DFT results

According to r2SCAN, Ba3 O9 Ta2 Zn1 in P$\bar{3}$m1 has a per-axis rms displacement of Ba atoms from equilibrium at 0 K of 0.035 Å, a per-axis rms displacement of Zn atoms from equilibrium at 0 K of 0.043 Å, a per-axis rms displacement of Ta atoms from equilibrium at 0 K of 0.026 Å and a per-axis rms displacement of O atoms from equilibrium at 0 K of 0.058 Å.

According to r2SCAN, Ag2 Al1 Ga1 O4 in P$\bar{3}$m1 has a per-axis rms displacement of Ag atoms from equilibrium at 0 K of 0.038 Å, a per-axis rms displacement of Ga atoms from equilibrium at 0 K of 0.035 Å, a per-axis rms displacement of Al atoms from equilibrium at 0 K of 0.043 Å and a per-axis rms displacement of O atoms from equilibrium at 0 K of 0.050 Å.